aqueous [Ge(C2H4NO2)2(OH)4]²⁻, octahedral, singlet, ligand bound by 2 amine N; ligand, in any protonation state: glycinate by ωB97M-V/SMD//B3LYP-D4 with no outer waters -> lowest Ge–N_amine Wiberg bond index 0.39, WBI_max(Ge–N_amine), ligand 0.45, min. Ge–O(hydroxo) Wiberg bond order (WBO) 0.58, largest Wiberg index between germanium and any coordinated OH⁻ 0.61